crystal & method & remark & adatom adsorption energy at the lower step edge, referenced to the isolated atom (negative if bound) [eV] \\
\hline
individual Ti adatom at the Pd(111) B-step with triangular microfacets & GGA-PBEsol & the same calculation in r2SCAN+rVV10 missed its lab check on metal adatoms; the adatom is metastable, as it's lower once it enters or rearranges the surface; the program warned about an electronic state & -7.810 \\
isolated Zn adatom at the A-type step (square microfacet) of Rh(111) & RPBE & the same calculation in r2SCAN+rVV10 missed its lab check on metal adatoms & -1.962 \\